Compound	Case	Method	Remark	Quadrupole coupling C_Q of ¹⁷O [MHz]	Field-gradient asymmetry η
amorphous InGaZnO4 (cooled at 270 K/ps)	O atom (bonded to 1 Ga and 3 Zn at 1.87 to 2.12 Å), defect-free, quenched sample 3	DFT-r2SCAN	such values missed their lab check; a learned potential made the glass	2.03	0.60